DFT results

According to DFT-PBEsol, the (001) surface plane of Al4MoTi (Imma) (d_slab = 12.1 Å) has a specific surface energy of 1.76 J m⁻².

At the EAM (force field) level, the (100) surface of Ag7Cu2 (C2/m) (8.6 Å film) shows a specific surface energy of 1.14 J m⁻².

At the DFT-HSE06 level, S substituting for Te (next to 3 La, 1 Sc and 2 Y) in La3Y2ScTe6 (P-1) (1 in 18) shows an electronic density of states near the Fermi level (within about 0.4 eV) of 0.481 states/eV per atom.

At the DFT-PBEsol level, the (101) surface plane of Cu2F8Zr (I422) (d_slab = 14.1 Å) shows a max. atomic spin moment ms of 0.722 μ_B.

At the DFT-PBEsol level, a (100) film of Fe4Ni5 (about 11 Å thick ({110} on the underlying cubic axes)) shows a calculated E_gap of 0.00 eV.

At the DFT-HSE06 level, Pt substituting for Ni in BaNiO3 (P63mc) (1 in 6) shows a calculated largest gap near EF of 3.023 eV and a calculated E_gap (HOMO-LUMO) of 3.023 eV.

According to evGW0@r2SCAN, Mg5SSeTe3 (Cm) has a calculated E_gap of 3.49 eV.

According to SevenNet-0 (machine-learned potential), BaMg3O6Sr2 (C2) has a volume per atom of 16.4 Å^3/atom.

According to DFT-r2SCAN, the (110) surface plane of Cr3Pd2 (I4/mmm) (d_slab = 3.9 Å) has an avg. NN distance rNN of 2.300 Å, a separation of the film's two opposite outermost atomic planes of 2.010 Å and a minimum nearest-neighbour distance of 2.183 Å.

According to PET-MAD-S 1.6+D3(BJ) (machine-learned potential), the (110) surface plane of Ba2Se3 (I4_1md) (d_slab = 8.6 Å) has a specific surface energy of 0.54 J m⁻².

At the r2SCAN+rVV10 level, a sheet of MoSSe (Pnnm) (1 layer) shows a VBM depth below vacuum of 5.80 eV.

At the DFT-HSE06 level, Ge substituting for Ga in Ti6ZnGa (Pm-3) (1 in 4) shows a substitutional energy of -0.47 eV.

According to MS0, the (001) surface of Cu4ZrS4 (I-42m) (16.0 Å film) has an EA of 4.38 eV.

At the DFT-PBEsol level, a neutral Mg vacancy (VMg) (site 1 of 2) in Mg3Pb4S7 (R-3m) (pure-element reservoirs, 42-atom supercell) shows a defect formation energy of 3.83 eV.

According to DFT-r2SCAN, Se at the S position (SeS) in NbS (P-6m2) (3.7% Se-doped) has a lattice parameter along the a axis of 3.306 Å, a c-axis lattice parameter of 3.320 Å, a doped-site bond distance d_avg, averaged over the 6 nearest neighbours of 2.595 Å and a relative change in volume per atom of 0.515 %.

At the DFT-r2SCAN level, a neutral Mo vacancy (VMo) in MoNbSi (Pnma) (24-site supercell) shows an electronic density of states near the Fermi level (within about 0.4 eV) of 0.539 states/eV per atom.

At the DFT-PBEsol level, a (100) film of Co2Ni5Pd2 (thickness ≈ 10 Å, indices referred to the ordered cell, Pt substituted for the outermost Co) shows an avg. NN distance rNN of 2.463 Å, a vertical distance between the top and bottom atoms of 9.848 Å and a substituent–host nearest-neighbor distance in the film of 2.481 Å.

According to DFT-r2SCAN, Cs2O4RbTc (I-42m) (remark: doubtful: the cell and its end members may not have kept one structure) has an energy of mixing ΔE_mix (reference states: Cs3TcO4 and Rb3TcO4, both in space group I-42m) of 16.61 meV atom⁻¹.

At the DFT-r2SCAN level, the (10-10) surface plane of Ca3In3Pt2 (P-62m) (d_slab = 12.7 Å) shows an avg. NN distance rNN of 2.813 Å, a separation of the film's two opposite outermost atomic planes of 11.60 Å and a minimum nearest-neighbour distance of 2.693 Å.

According to HSE12s, V7Ge (Pm-3) has an electronic density of states near the Fermi level (within about 0.4 eV) of 0.699 states/eV per atom.

According to DFT (LDA), the (010) surface plane of orthorhombic Cu2GeSe3 (d_slab = 17.5 Å) has a specific surface energy of 0.47 J m⁻².

According to HSE03, the (001) surface plane of LuO6ScY2 (P2_1/c) (d_slab = 8.6 Å) has a VBM depth below vacuum of 6.29 eV.

At the DFT-PBEsol level, Ru substituting for Zr in monoclinic ZrO2 (P21/c) (1 in 8) shows a substitutional energy of 9.00 eV.

According to DFT-PBEsol, the (11-20) surface plane of Ag2Ba (P6/mmm) (d_slab = 9.6 Å) (remark: doubtful) has an electronic density of states near the Fermi level (within about 0.2 eV) of 0.453 states/eV per atom.